{"formula": "Y2Lu2S5O", "sg": "C2", "xc": "PBE", "average electron effective mass [m_0]": 0.88}
{"formula": "SrCaOsH6", "sg": "F-43m", "xc": "r2SCAN+SOC", "average electron effective mass [m_0]": 0.75}
{"formula": "BN", "sg": "P-6m2", "case": "sheet, 3 layers", "xc": "LDA", "average electron effective mass [m_0]": 0.51}
{"formula": "lithium indium telluride", "sg": "I4/mcm", "xc": "PBEsol", "average electron effective mass [m_0]": 0.20}
{"formula": "Li4Zn4AsP3", "sg": "P-43m", "xc": "PBE", "average electron effective mass [m_0]": 0.25}
{"formula": "NaLiN2O6", "sg": "R-3", "xc": "PBEsol", "average electron effective mass [m_0]": 2.90}
{"formula": "HfZr2Si3N8", "sg": "P1", "xc": "PBEsol", "average electron effective mass [m_0]": 1.05}
{"formula": "Na4SiGeS6", "sg": "Cm", "xc": "PBEsol", "average electron effective mass [m_0]": 1.38}
{"formula": "ZrSnGe2O8", "sg": "C222", "xc": "r2SCAN", "average electron effective mass [m_0]": 0.39}
{"formula": "HfPbGeSiO8", "sg": "P-1", "xc": "r2SCAN", "average electron effective mass [m_0]": 0.37}
{"formula": "delta-gallium(II) selenide", "case": "two-dimensional crystal, 3 layers thick", "xc": "r2SCAN+D3(BJ)-ATM", "average electron effective mass [m_0]": 0.15}
{"formula": "In2Al5AsP6", "sg": "Cm", "xc": "LDA", "remark": "doubtful", "average electron effective mass [m_0]": 0.33}
{"formula": "2H-WSSe", "sg": "P63mc", "case": "two-dimensional crystal, 1L", "xc": "PBE+D3(BJ)", "remark": "doubtful", "average electron effective mass [m_0]": 0.64}
{"formula": "RbKH2", "sg": "R-3m", "xc": "r2SCAN", "remark": "doubtful", "average electron effective mass [m_0]": 0.50}
{"formula": "CdZn2O3", "sg": "Cmc21", "xc": "PBEsol+U", "average electron effective mass [m_0]": 0.10}
{"formula": "BaSrSnTiO6", "sg": "F-43m", "xc": "RPBE", "average electron effective mass [m_0]": 0.47}
{"formula": "Bi3SbSe3Te3", "sg": "Cm", "case": "two-dimensional crystal, 2 layers thick", "xc": "LDA", "average electron effective mass [m_0]": 0.09}
{"formula": "Y2In2AlN5", "sg": "Imm2", "xc": "LDA", "average electron effective mass [m_0]": 0.20}
{"formula": "Hf2SnSiO8", "sg": "I-4m2", "xc": "PBE+U+D3(BJ)-ATM", "average electron effective mass [m_0]": 0.55}
{"formula": "Cu2ClBr", "sg": "Pmc21", "xc": "PBEsol", "average electron effective mass [m_0]": 0.17}
{"formula": "Sc2AlInN4", "sg": "Cmmm", "xc": "PBE", "remark": "doubtful", "average electron effective mass [m_0]": 0.30}
{"formula": "Sr3ZrSn2O9", "sg": "Cmmm", "xc": "PW91", "average electron effective mass [m_0]": 0.29}
{"formula": "Al5P3Sb2", "sg": "I-4m2", "xc": "r2SCAN", "remark": "doubtful", "average electron effective mass [m_0]": 0.49}
{"formula": "Bi3SbS2TeSe3", "sg": "Cm", "xc": "r2SCAN+D3(BJ)", "average electron effective mass [m_0]": 0.24}
{"formula": "Sn3S2Se4", "sg": "Cm", "xc": "r2SCAN+D3(BJ)", "average electron effective mass [m_0]": 0.36}
{"formula": "Na2Sb2Te3Se", "sg": "Pm", "xc": "PBEsol", "average electron effective mass [m_0]": 0.14}
{"formula": "Hf3Si3N8", "sg": "Imm2", "xc": "LDA", "average electron effective mass [m_0]": 0.74}
{"formula": "AlGa2Nb3N8", "sg": "Pm", "xc": "rev-vdW-DF2", "average electron effective mass [m_0]": 1.02}
{"formula": "GeBi2Te4", "sg": "R-3m", "case": "two-dimensional crystal, 2 layers thick", "xc": "LDA", "average electron effective mass [m_0]": 0.09}
{"formula": "Zn6P3I2Br", "sg": "P31m", "xc": "GLLB-SC", "average electron effective mass [m_0]": 0.25}
{"formula": "AlInGa4P3As3", "sg": "P1", "xc": "PBE", "average electron effective mass [m_0]": 0.09}
{"formula": "Mg3SiO5", "sg": "P4/nmm", "xc": "PBE", "average electron effective mass [m_0]": 0.37}